Computed values

## V2FeBeP2 (P-4m2)
r2SCAN+rVV10 results
net magnetization: 0.00 Bohr magnetons per atom

## RbLi2ScF6 (R-3c)
r2SCAN results
net magnetization: 0.00 Bohr magnetons per atom

## Pt2WV (P4/mmm, tetragonal)
r2SCAN results
net magnetization: 0.15 Bohr magnetons per atom

## GaCuCr (P6_3/mmc, hexagonal)
r2SCAN results
net magnetization: 0.00 Bohr magnetons per atom

## InCa3P3 (Pnma, orthorhombic)
HSEsol results
net magnetization: 0.00 Bohr magnetons per atom

## Fe2ScGe2 (Pbcm, orthorhombic)
PBE results
net magnetization: 0.00 Bohr magnetons per atom

## AlTlFr2F6 (Fm-3m, cubic)
r2SCAN results
net magnetization: 0.00 Bohr magnetons per atom

## Hf5In2O13 (P1, triclinic)
PBE results
net magnetization: 0.00 Bohr magnetons per atom

## alpha-PbO2-type manganous fluoride
r2SCAN+U results
net magnetization: 0.00 Bohr magnetons per atom

## LaSbOTe2 (R-3m, rhombohedral)
r2SCAN+rVV10 results
net magnetization: 0.00 Bohr magnetons per atom

## MnNa3O4 (Pmn2_1, orthorhombic)
PBE results
net magnetization: 0.00 Bohr magnetons per atom

## NiCs2As2 (Cmcm, orthorhombic)
r2SCAN results
net magnetization: 0.00 Bohr magnetons per atom

## FeTaP (Pnma, orthorhombic)
PBE results
net magnetization: 0.00 Bohr magnetons per atom

## RbLiMoO4 (P63)
r2SCAN results
net magnetization: 0.00 Bohr magnetons per atom

## AlRe4La2Si3C2 (P4mm, tetragonal)
r2SCAN results
net magnetization: 0.00 Bohr magnetons per atom

## SnFe2MnCo2O8 (C2/m, monoclinic)
r2SCAN+U results
net magnetization: 0.64 Bohr magnetons per atom